Computed values

## Fe monomer on Cu(110)
r²SCAN+rVV10 results
remark: this method missed its lab check on barriers; the adatom is metastable, as it's lower once it enters or rearranges the surface; a lower route may have been missed
activation energy for adatom exchange with a surface atom: 0.425 eV